Calculated properties

Task: estimate the r²SCAN-D4//PBE0-D3(BJ) result for the gas-phase reaction Co(MeCp)(cod) + H2 → CoH(cod) + MeCpH (cod: 1,5-cyclooctadiene) (remark: not checked against measurements; the saddle lies below the separated products; the products need a change of spin; oxidative addition wasn't searched).
Answer: Δ‡H (one step, 298 K, from separated reactants) 209.4 kJ/mol

Task: estimate the ωB97M-V without VV10//ωB97X-D3(BJ) result for gaseous CF2BrI (name: bromodifluoroiodomethane).
Answer: net dipole moment 0.88 D

Q: What does HSE06 ΔSCF on r²SCAN+rVV10 geometries give for an F atom (bonded to Si of the surface) of reacted BF3 (split into BF2 (on O) and F (on Si)) on amorphous SiO2 with 4.1 OH per nm² (coverage 0.69 per nm²) (remark: not checked against measurements; one small patch, and a learned potential made the glass; the surface is metastable, as it has a lower form; other products may be lower)?
A: The E_B(F 1s) − E_B(F 1s, F bonded to B in BF3 gas) is -1.58 eV.

Q: What does DD-PBE0 on HSE06 geometries give for Al on Hf's site next to a vacancy of O in HfZrO4 in Pc (polar orthorhombic phase, Hf and Zr in alternate (001) planes, charge 0, spin 1/2, on the O site with 2 Hf and 2 Zr at a mean 2.19 Å, about C1 symmetry, nucleus: Zr with 6 O at 2.04 to 2.28 Å, 3.45 Å from the atom with the most spin)?
A: The atomic spin population (Voronoi partitioning) is 0.158 electrons.

Task: estimate the r²SCAN with semicore states result for an O atom (bonded to 1 In, 1 Ga and 2 Zn at 1.89 to 2.15 Å) in amorphous In-Ga-Zn oxide (In:Ga:Zn = 1:1:2) (defect-free, quenched sample 2) (remark: such values missed their lab check; a learned potential made the glass).
Answer: ¹⁷O quadrupolar coupling constant C_Q 2.45 MHz

Q: What does transition-state theory on rev-vdW-DF2//r²SCAN+rVV10 (no better than guessing on published processes) give for the initial uptake of bis(2,4-dimethylpentadienyl)ruthenium with no inhibitor on non-crystalline WO3 bearing 4.1 surface OH per nm² to mimic the native oxide of W metal in comparison with non-crystalline SiO2 bearing 4.1 surface OH per nm² (precursor at 10 Pa) (remark: this method missed its lab check on sticking probabilities; first steps on ideal surfaces, not a film's selectivity; one patch of a glass that a learned potential made; the slab has a lower form; this approach missed its lab check on selectivity; uptake on SiO2 is rough)?
A: The decades of uptake selectivity, oxidised W over SiO2, at 150 °C is 9.5, the decades of uptake selectivity, oxidised W over SiO2, at 250 °C is 8.4 and the decades of uptake selectivity, oxidised W over SiO2, at 350 °C is 7.8.

Q: What does HSE06 on r²SCAN geometries give for an O atom (bonded to 3 In and 1 Zn at 1.90 to 2.38 Å) in amorphous indium zinc oxide with an atomic In:Zn ratio of 1:1 (defect-free, quenched sample 1) (remark: such values missed their lab check; a learned potential made the glass)?
A: The ¹⁷O quadrupolar coupling constant C_Q is 2.42 MHz.

Task: estimate the PBEsol + transition-state theory with r²SCAN vibrations result for the Al adatom on Al-terminated CsCl-type RhAl(210) (ideal cut, lowest-energy termination) (remark: the same calculation in r2SCAN missed its lab check on pure metals' adatoms).
Answer: log10 of the [001]-direction defect diffusion coefficient in cm²/s at 300 °C -4.6, log10 of the surface-layer thickness–diffusivity product for mass transport (δD, cm^3 s^-1), 100 °C, along [001], at exact stoichiometry -31.0, log10 of the surface-layer thickness–diffusivity product for mass transport (δD, cm^3 s^-1), 300 °C, along [001], at exact stoichiometry -23.7 and log10 of the surface-layer thickness–diffusivity product for mass transport (δD, cm^3 s^-1), 400 °C, along [001], at exact stoichiometry -21.7

Q: What does rev-vdW-DF2 give for the reaction SiCl2* → SiCl* + Cl* on Rh(111) precovered with 15.9 Si per nm² (1.01 nm² cell) (remark: not checked against measurements)?
A: The Δ_rE for separately adsorbed species is 0.19 eV.

Q: What does HSE06 ΔSCF on r²SCAN geometries give for a Ga atom (neighbours O at 1.82, 1.83, 1.88 and 1.88 Å; nearest metal Ga at 3.00 Å) in amorphous InGaZnO4 (cooled at 3 K/ps) (defect-free, quenched sample 4) (remark: not checked against measurements; a learned potential made the glass)?
A: The Ga 2p binding energy relative to the average for gallium in the defect-free film is 0.07 eV.

Q: What does r²SCAN+rVV10 on r²SCAN geometries give for the recoil ejection of Cl from the surface of initially bare Ru(0001), then modified (added Cl: 11.9 per nm²) (kick along the outward normal to the Cl atom, which has 1 Cl-Ru bond to the surface and is outermost, 0.76 nm² cell at 0 K) (remark: the same calculation in r2SCAN missed its lab check on differences between elements' cohesive energies)?
A: The unrelaxed binding energy of Cl (cost of removal as a neutral atom, all atoms fixed) is 3.11 eV.

Q: What does HSE06 give for Hf3P2 in Pnma (r2SCAN structure, axes b < c < a)?
A: The average Fermi velocity is 4.21 ×10⁵ m/s.

Task: estimate the r2SCAN result for the point defect Mo(B) in c-BP (charge -1).
Answer: off-center displacement of Mo 0.00 angstrom

Q: What does rev-vdW-DF2//r²SCAN+rVV10 give for the reaction 1/2 Br2(g) → Br(surface) on Cu(110) + 1.4 Br/nm² (adsorbed on the bare surface) (0.72 nm² cell) (remark: r2SCAN+rVV10 missed its lab check)?
A: The coverage-averaged reaction energy, 0 → this coverage is -2.01 eV.

Q: What does LDA give for wurtzite-type AlN with yttrium substituted on 16.7% of the cation sites ((0001) film at -3% biaxial strain, one quasi-random Al40Y8N48 cell) (remark: not checked against measurements)?
A: The unit-cell parameter a is 3.109 angstrom and the lattice constant c is 5.160 angstrom.

Q: What does r²SCAN ΔSCF on r²SCAN+rVV10 geometries give for an F atom (bonded to Mo; 3.4 Å above the adsorbate-free surface's top heavy atom) of intact adsorbed MoF6 on clean (100) facet of the cubic polymorph of TaN (distorted structure) (coverage 0.65 per nm²) (remark: its lab check passed, but had no case like this; the thin slab distorts; the surface is metastable, as it has a lower form; the slab is probably too thin, so it may be 0.4 eV off; at best metastable, as a reacted form is lower)?
A: The F 1s BE (vs. E_F, one-point calibration to experiment) is 682.73 eV.